{"formula": "amorphous Se49Ge40Ga11", "xc": "r2SCAN+rVV10", "remark": "a learned potential made the glass; its conductivities tend to be high", "Cahill-Watson-Pohl minimum thermal conductivity at T = 300 K [W m-1 K-1]": 0.40, "κ_min (Cahill-Pohl, high-T limit) [W m-1 K-1]": 0.41, "compressional wave velocity [km/s]": 3.05, "transverse elastic wave velocity [km/s]": 1.69}